| crystal | symmetry | theory | bulk elastic modulus [GPa] | experimental value |
|---|---|---|---|---|
| InAl2PSb2 | Cm | PET-OMat-S (machine-learned potential) | 52 | - |
| orthorhombic TaAsS | Immm | PET-MAD-S 1.6 (machine-learned potential) | 126 | - |
| orthorhombic Pt3AgCu2Al2 | Pmmm | MACE-MPA-0 (machine-learned potential) | 173 | - |
| tetragonal La4Tl2O | I4/mmm | DFT (r2SCAN) | 59 | - |
| tetragonal MgTlAlTe4 | I-4 | DFT (r2SCAN) | 26 | - |
| tetragonal Mo2RuCo | P4/mmm | MACE-MPA-0 (machine-learned potential) | 267 | - |
| 4H-Ge | P6_3/mmc | PET-OMat-S (machine-learned potential) | 54 | Ge (diamond, Fd-3m): bulk modulus 75 GPa (300 K) |
| monoclinic Zr2CrWN4 | C2/m | SevenNet-l3i5 (machine-learned potential) | 209 | - |